First-principles data

Task: estimate the r2SCAN meta-GGA result for YAlS3 (Pnma).
Answer: static dielectric constant 20

Task: estimate the r²SCAN and r²SCAN+rVV10 result for ZrW2O8 (P-3m1).
Answer: static dielectric constant 10

Q: What does r²SCAN+U and HSE06 give for MnTaWO6 (P42nm)?
A: The static dielectric constant is 38.

Q: What does r2SCAN meta-GGA give for Ca2YAgS4 (P2/m)?
A: The static dielectric constant is 19.

Task: estimate the r²SCAN+U and HSE06 result for MnAs2O6 (P-31m).
Answer: static dielectric constant 11

Task: estimate the r²SCAN+rVV10 and HSE06 result for K2MnS2 (Ibam).
Answer: static dielectric constant 7

Q: What does r2SCAN meta-GGA give for ZnTi(SO4)3 (R3c)?
A: The static dielectric constant is 13.

Task: estimate the r²SCAN and r²SCAN+rVV10 result for ZrCl4 (P2/c).
Answer: static dielectric constant 6

Task: estimate the r²SCAN+U and HSE06 result for MoP4O12 (P-1).
Answer: static dielectric constant 7

Q: What does r²SCAN+U and HSE06 give for FeCrO3 (R-3)?
A: The static dielectric constant is 15.

Task: estimate the r²SCAN+U and PBEsol+U result for CoAl4B2O10 (P2_1/c).
Answer: static dielectric constant 9

Task: estimate the r2SCAN meta-GGA result for GaAlO3 (Pna2_1).
Answer: static dielectric constant 14

Task: estimate the r²SCAN and r²SCAN+rVV10 result for (UO2)2(C2O4)(OH)2·2H2O (P-1).
Answer: static dielectric constant 6

Task: estimate the r²SCAN and r²SCAN+rVV10 result for Rb2S2 (Immm).
Answer: static dielectric constant 5

Q: What does r²SCAN+U and HSE06 give for Mn3Nb6O11 (P-3m1)?
A: The static dielectric constant is 14.

Task: estimate the r²SCAN and HSE06 result for AgAuF7 (Pnma) (remark: has imaginary modes).
Answer: static dielectric constant 5